Simulation summary

According to PBE, the (010) surface of PdNiGeSi (space group Pmn21) (11.5 Å film) has a nearest-neighbor distance averaged over all atoms of 2.383 Å, a film thickness (nucleus to nucleus) of 10.61 Å and a shortest interatomic distance of 2.295 Å.
According to LAK, LaYTaNbO8 (space group C2) (remark: doubtful: it includes the strain energy of another functional's geometry) has a formation energy referenced to the C2 phases of LaYNb₂O₈ and LaYTa₂O₈ of 0.306 meV atom⁻¹.
At the PBEsol level, the (100) surface of CoNiSi4 (space group Pmmn) (5.7 Å film) shows an E_vac − EF of 4.97 eV.
At the PBE level, intermetallic CoFe(100) (space group No. 12) (16.9 Å film) shows an average DOS within approximately ±0.2 eV of the Fermi level of 0.884 states/eV per atom, a DOS spin polarization near EF of -66.67 % and a maximum local spin moment of 2.906 μB.
At the PBE level, ordered InAs₀.₇₅P₀.₂₅ (space group No. 215) (remark: doubtful) shows a maximum zone-centre phonon frequency ω_max of the modelled cell of 275.6 cm^-1.
At the SCAN level, an ultrathin sheet of BiGaCS (space group No. 160) (2 layers) shows a calculated energy band gap of 0.44 eV.
According to MACE-MPA-0 (machine-learned potential), GaAl2N2As (space group P21) has a V/N of 14.1 Å^3/atom.
At the PBE level, intermetallic Hf₂VRe₃ (space group No. 194) shows a lattice parameter along the a axis of 5.289 Å, a unit-cell parameter c of 8.450 Å, a mass per unit volume of 15.68 g/cc, a nearest-neighbor distance averaged over all atoms of 2.750 Å and an average bond length from Hf to its 16 closest atoms of 3.111 Å.